First-principles data

PtV2S6 [No. 12]
functional: r²SCAN
remark: doubtful: it includes the strain energy of another functional's geometry
enthalpy of formation: -0.8 eV/atom

spinel zinc gallate [No. 227], Zn-site Re, 1 in 4
functional: GGA-PBEsol
calculated largest eigenvalue gap in the neighborhood of the Fermi level: 2.310 eV
calculated gap between the highest occupied and lowest unoccupied levels: 0.000 eV

vanadium dioxide (VO2) [No. 63], (100)-oriented surface, 8.4 Å film
functional: HSEsol
largest atomic spin magnetic moment: 1.585 Bohr magnetons

FeIr2Rh(110) surface [No. 25], 8.7 Å film
functional: HSE
remark: not the ground state; doubtful
work function φ: 5.1 eV

Mo3CoNi2Si3 [Imm2]
functional: GGA-PBEsol
cell volume per atom: 14 Å³/atom

Ca7CuPt2O12 [No. 5], Pt-site Bi, 1 in 4
functional: Hartree-Fock
total spin magnetic moment of the cell: 1 Bohr magnetons
largest atomic spin magnetic moment: 0.928 Bohr magnetons

CaGa2Al2 [No. 129]
functional: WC
mean density of states in a window of roughly ±0.2 eV centred on EF: 0.217 states/eV per atom

cubic titanium(IV) sulfide [No. 227], Ti-site Lu, 1 in 16
functional: PET-OMAD-S+D3(BJ) (machine-learned potential)
substitution energy E_sub: 0.2 eV

Hf2RhAl3 [No. 166], neutral antisite Al on the Rh sublattice, 24-atom cell, from the pure elements
functional: GGA-PBEsol
formation energy E_f: 1.4 eV

LaZnAsN(11-20) surface [No. 186], 4.0 Å film
functional: r²SCAN
work function φ: 4.1 eV

Nb2VRh [P42/mmc], W substituting for V, 1 in 8
functional: r²SCAN
unit-cell parameter a: 5.053 angstrom
lattice parameter c: 5.007 angstrom
mean dopant–neighbour distance over the 14 closest atoms: 2.938 angstrom
lattice volume change on a per-atom basis: 0.367 %

InPb2I5 [No. 69], neutral interstitial I, 32-atom cell, from the pure elements
functional: HSE
remark: doubtful: it includes the strain energy of another functional's geometry
formation energy E_f: 1.8 eV

MgPb2S3 [No. 164]
functional: r²SCAN+SOC
hole conductivity effective mass (directional harmonic mean): 0.214 m₀

K2CdSiTe4, (100)-oriented slab, about 13 Å thick (on the ordered crystal's own axes), with Se for the outermost Te
functional: HSE12s
calculated lowest direct band-gap energy E_dir: 2.317 eV

Hf3Ta2NbC6 [No. 164], neutral Hf vacancy (site 1 of 2), 36-atom cell, from the pure elements
functional: SevenNet-l3i5 (machine-learned potential)
formation energy E_f: 6.3 eV

ordered Hf0.5Zr0.5O2 [No. 109], neutral Hf vacancy, 24-atom cell, from the pure elements
functional: SevenNet-0+D3(BJ) (machine-learned potential)
formation energy E_f: 16.5 eV